We ran r2SCAN meta-GGA on KMgB4 (P6/mmm) and found that its volume is 11.7 Å3/atom.

When α-cesium molybdate (Pnma) is calculated with r2SCAN+U, the K0 is 22 GPa.

When Be2GeSiN4 (I-4) is calculated with HSE06 hybrid DFT, the volume is 8.7 Å3/atom.

We ran r2SCAN meta-GGA on Ba4Sr3LaPt2 (C2) and found that its volume is 48.4 Å3/atom.

When BaAg2SiO4 (I222) is calculated with r2SCANh, the E_f is -2.04 eV atom⁻¹.

When YTaRu4Ge2 (P4/mmm) is calculated with HSE06 hybrid DFT, the computed minimum direct band gap is 0.61 eV.

When Tc7H (R-3) is calculated with r2SCAN meta-GGA, the density is 11.18 g/cc, the decomposition energy ΔEd (compound minus competing phases) is 101 meV per atom, the E_coh is 5.70 eV atom⁻¹ and the DOS at the Fermi level is 0.96 per eV per atom.

When the (31-1) surface of AlWO4 (C2/m) is calculated with r2SCAN+U, the surface formation energy is 1.54 J/m².

When L21 AgAuZn2 is calculated with r2SCAN meta-GGA, the phonon-limited resistivity at room temperature along the most conductive direction (r2SCAN) is 6.59 μΩ-cm, the maximum-to-minimum directional resistivity ratio from the r²SCAN functional is 1.00, the phonon-limited resistivity at 77 K from the Ziman formula (r2SCAN) is 1.45 μΩ-cm, the r2SCAN relative temperature coefficient of the electron-phonon resistivity, d(ln ρ)/dT, at room temperature is 0.342 % per K, the Drude momentum relaxation time at room temperature calculated with r²SCAN is 8.6 fs and the ħω_p (r²SCAN) is 9.30 eV.

When ScGaAs2 (Pna21) is calculated with r2SCAN meta-GGA, the volume is 23.9 Å3/atom.

When Sc7Ti2TaN10 (P63/mmc) is calculated with r2SCAN meta-GGA, the volume is 10.8 Å3/atom.

When ZnGeTeO6 (P42nm) is calculated with r2SCAN meta-GGA, the total magnetic moment per atom is 0.00 Bohr magnetons per atom.

When AgScV2Te4 (Pmna) is calculated with r2SCAN meta-GGA, the volume is 24.8 Å3/atom.

We ran r2SCAN meta-GGA on ScTa3S6 (R32) and found that its Debye velocity vD is 2.99 km s⁻¹, its maximum sound velocity over all directions is 5.58 km s⁻¹, its minimum acoustic velocity v_min over all propagation directions is 1.99 km s⁻¹, its longitudinal acoustic impedance of the polycrystalline aggregate is 33.9 MRayl and its amorphous limit of the lattice thermal conductivity at room temperature from the Cahill model is 0.75 W/(m K).

When Ag2MgAl2Se5 (P21) (temperature: 300) is calculated with r2SCAN+rVV10, the c-axis phonon thermal conductivity κph at room temperature (Boltzmann transport equation, r²SCAN meta-GGA) is 0.38 W/(m K).

We ran r2SCAN meta-GGA on BiVTeO6 (P21212) and found that its total magnetic moment per atom is 0.00 Bohr magnetons per atom.

When Pt2Ga3(0001) surface (P63/mmc) is calculated with DFT (PBEsol), the surface formation energy is 1.01 J/m².

When Rb4Re2O9 (P1) is calculated with r2SCAN0, the volume is 20.1 Å3/atom.

We ran HSEsol on KLiSn2Te3 (P63mc) and found that its computed minimum direct band gap is 1.42 eV, its computed E_gap with SO coupling is 1.08 eV, its density is 5.07 g/cc and its decomposition energy ΔEd (compound minus competing phases) is 38 meV per atom.

We ran r2SCAN meta-GGA on ThOs2P2 (Pnma) and found that its elastic shear modulus is 128 GPa and its elastic modulus is 322 GPa.

When WMo2Tc3Al(110) surface (P4/mmm) is calculated with DFT (PBEsol), the work function φ is 4.82 eV.

We ran perturbation theory (r2SCAN) on marcasite-type RuSb2 (Pnnm) and found that its high-frequency dielectric constant used as input to AMSET is 21.6.

We ran r2SCANh on ordered In0.125Ga0.875N (Cm) and found that its computed E_gap with SO coupling is 2.62 eV, its density is 6.30 g/cc and its decomposition energy ΔEd (compound minus competing phases) is 30 meV per atom.

We ran r2SCAN meta-GGA on Ta3Ge(011) surface (Pnma) and found that its work function φ is 4.14 eV.